Simulation summary

Within DFT (r2SCAN), InAlB2Sb2P2 [Pmm2, #25] (remark: doubtful: the cell and its end members may not have kept one structure) is found to have a ΔE_mix vs. Pmm2 InAlB2P4 and Pmm2 InAlB2Sb4 of 58.77 meV per atom.